Simulation summary

With r2SCAN+rVV10, we obtain for hexagonal LiPPr (space group P63/mmc, No. 194) a shear modulus of elasticity of 55 GPa and a Young's modulus E of 132 GPa.

With r2SCAN, we obtain for monoclinic Be15MoO16 (space group Cm, No. 8) a shear modulus of elasticity of 129 GPa and a Young's modulus E of 321 GPa.

Calculations on orthorhombic SSi3Th4 (space group Cmmm, No. 65) with r2SCAN yield a shear modulus of elasticity of 51 GPa and a Young's modulus E of 131 GPa.

With r2SCAN+rVV10, we obtain for monoclinic NaO8P2Sb (space group C2/m, No. 12) a shear modulus of elasticity of 40 GPa and a Young's modulus E of 94 GPa.

Calculations on orthorhombic Ga2Hf2Tc (space group Pbam, No. 55) with r2SCAN yield a shear modulus of elasticity of 91 GPa and a Young's modulus E of 229 GPa.

With r2SCAN, we obtain for Ba2InO3Cl (space group P4/nmm) a shear modulus of elasticity of 36 GPa and a Young's modulus E of 92 GPa.

With r2SCAN, we obtain for praseodymium stannate pyrochlore a shear modulus of elasticity of 92 GPa and a Young's modulus E of 236 GPa.

Calculations on CaRhBi2 (space group Cmcm) with r2SCAN+rVV10 yield a shear modulus of elasticity of 20 GPa and a Young's modulus E of 55 GPa.

Calculations on tetragonal AgCuIn2S4 (space group I-4, No. 82) with r2SCAN+rVV10 yield a shear modulus of elasticity of 19 GPa and a Young's modulus E of 53 GPa.

Calculations on pyrochlore cadmium pyroantimonate with r2SCAN yield a shear modulus of elasticity of 94 GPa and a Young's modulus E of 240 GPa.

With r2SCAN, we obtain for tetragonal AlGaTe4Zn (space group I-4, No. 82) a shear modulus of elasticity of 22 GPa and a Young's modulus E of 55 GPa.

Calculations on wurtz-kesterite Ag2S4SiZn with r2SCAN yield a shear modulus of elasticity of 20 GPa and a Young's modulus E of 56 GPa.